Computed values

* W3MoO12 in Pmm2, +0.75% biaxial strain in the (100) plane: PBEsol cell volume per atom 14.1 Å^3/atom
* Zn4S2SeTe in P3m1, No. 156, uniaxial [0001] strain of +1.5%: PBEsol ⟨ε⊥⟩ -0.367 %
* Bi2GaInS6 in P-6m2, No. 187, uniaxial [0001] strain of +3%: SevenNet-0 (machine-learned potential) elastic strain energy 3.584 meV per atom, σ (uniaxial, tension positive) 1.537 GPa
* rutile-type ZrO2 in P42/mnm, No. 136: r2SCAN formation energy per atom -3.69 eV/atom [observed: ZrO2 (baddeleyite, P21/c): formation enthalpy = -258.2 kcal/mol, or -3.732 eV/atom]
* CsCl-type AuZn: PBE (remark: without LO-TO splitting) ω_max(Γ) 131 cm-1
* AgScSe2 in P4/mmm, No. 123: MACE-MPA-0 (machine-learned potential) formation energy per atom -0.97 eV/atom
* SrBiFeMnO6 in R3, No. 146, uniaxial [0001] strain of -1.5%: PET-OMat-S (machine-learned potential) cell volume per atom 12.0 Å^3/atom
* In2GaNSb2 in P3m1, No. 156: PBE (remark: without LO-TO splitting) ω_max(Γ) 474 cm-1